First-principles data

When GaAl3B2N6 in Cm is calculated with PBE, the lattice constant a is 11.08 Å, the lattice constant b is 2.926 Å, the lattice constant c is 7.536 Å, the density is 3.539 g/cm³, the mean distance to the nearest neighbour is 1.698 Å and the β of the conventional cell is 100.1 °. We ran PBE0@PBE on a 2D form of monoclinic ordered W0.5Mo0.5Se2 in C2/m, no. 12 (1 layer) and found that its ionization potential is 5.73 eV.